Compound	Case	Theory	Remark	Stable charge across the gap of Si [e]
N_Si–H near the SiO$_{2}$-on-Si(001) interface, model 3	0.8 angstroms inside the SiO$_{2}$ (amorphous) from interface 1	TASK	one site in one model; shallow levels aren't counted	0.00